First-principles data

Sb2S2Te (R3m) / vdW-DF3-opt2 / E_form -0.28 eV per atom
(110) Li8Pb3 surface (C2/m), 8.1 Å thick film / OFR2 / theoretical E_gap 0.00 eV